Compound	Space group	Theory	Shear modulus [GPa]	Young's modulus [GPa]
K2TlBi	Fm-3m	r2SCAN+rVV10	12	30
Ca₂EuVO₆	R3̄	r2SCAN	62	162
MnIn₃P₃Se	R3m	r2SCAN	28	73
Zr2RuIn8	P4/mmm	r2SCAN	30.6	82